Computed values

ωB97X-D3(BJ) gives the reactant complex of the gas-phase ligand exchange RuHF4 + BH3 → RuH2F3 + BH2F (quartet) a B–F distance (bond formed in the reaction) of 1.39 Å and a Mayer bond order of the B–F bond formed in the reaction of 0.87.
ωB97X-D3(BJ) predicts that the transition state for the gas-phase ligand-exchange reaction RuOF₄ + BCl₃ → RuOClF₃ + BCl₂F (singlet PES) has a length of the developing boron–fluorine bond of 1.81 Å and a MBO of the forming B–F bond of 0.38.